Within GGA-PBEsol, AgAl$_4$Mn$_2$Ni (Pmmm) is found to have a total magnetic moment per atom of 0.5 Bohr magnetons per atom.
PtCuCo (F-43m) was studied in r2SCAN+rVV10, where its total magnetic moment per atom equals 0.8 Bohr magnetons per atom.
AlLa$_2$NiO$_6$ (P4/mmm) was studied in r2SCAN meta-GGA (remark: doubtful), where its total magnetic moment per atom equals 0.0 Bohr magnetons per atom.
FeSbAsS (P4/nmm) was studied in r2SCAN meta-GGA, where its total magnetic moment per atom equals 0.6 Bohr magnetons per atom.
F$_6$InKNi (Imma) was studied in r2SCAN meta-GGA, where its total magnetic moment per atom equals 0.0 Bohr magnetons per atom.
O$_4$VW (Pc) was studied in GGA-PBE, where its total magnetic moment per atom equals 0.2 Bohr magnetons per atom.
CaO$_4$TlV (P2$_1$2$_1$2$_1$) was studied in r2SCAN meta-GGA, where its total magnetic moment per atom equals 0.0 Bohr magnetons per atom.
ordered MnS$_{0.5}$Se$_{0.5}$ (P$\bar{6}$m2) (at 4 gigapascals) was studied in PBE+D2, where its total magnetic moment per atom equals 1.0 Bohr magnetons per atom.